formula & space group & system & method & remark & result \\
\hline
Al3InS4F4 & P3m1 & - & rVV10 & - & hole mass (harmonic mean over directions) 2.069 m_e; shear modulus (Hill average) 16.32 GPa; Young's modulus (Hill average) 42.73 GPa; elastic constant C11 87.98 GPa; elastic constant C12 35.97 GPa \\
Gd3SnC & Pm-3m & - & PBEsol & - & density of states within about 0.2 eV of the Fermi level 0.530 states/eV per atom; spin polarisation near the Fermi level -13.96 %; largest spin moment on one atom 6.853 μB \\
ScPt2Ga7 & I4/mmm & +2.4% biaxial strain in the (110) plane & r2SCAN & doubtful & energy relative to the unstrained cell 9.147 meV/atom \\
zinc niobium fluoride ZnNbF₆ & Fm-3m & -1.5% biaxial strain in the (001) plane & TM & doubtful: the average over energy may be far from the value at the Fermi level itself, and can even change the other way & density of states within about 0.2 eV of the Fermi level 1.817 states/eV per atom \\
C₄H₈N₁₀O₈ & P-1 & +1.6% biaxial strain in the (010) plane & HSE06+D3(BJ) & - & calculated band gap 3.72 eV \\
Sn₂ZrS₄Te₂ & P-3m1 & at 2 GPa & HSE06 & - & calculated band gap 0.00 eV \\
Sr2Pd3Ag4 & Fmmm & - & PBEsol & - & volume 19.7 Å³ per atom \\
strontium lithium oxide SrLi₂O₂ & I4₁/amd & - & rigid-ion Morse (force field) & without LO-TO splitting & highest zone-center phonon frequency 943 cm⁻¹ \\
C₁₂H₈O₄S₄ & C222₁ & -1.2% biaxial strain in the (001) plane & r2SCAN+D3(BJ)-ATM & - & energy relative to the unstrained cell 0.684 meV/atom; mean in-plane stress, positive in tension -0.895 GPa \\
C₁₀H₁₀F₆IN₂P & C2/m & -1.5% biaxial strain in the (100) plane, other dimensions held & LDA & - & mean electron effective mass 2.33 electron masses \\
tetragonal AIS & - & -1% uniaxial strain along [110] & PBEsol & doubtful: the gap is so narrow that the bands may be inverted & mean electron effective mass 0.06 electron masses \\
ScRu2Co & P4/mmm & - & HSE06 & - & calculated band gap 0.00 eV \\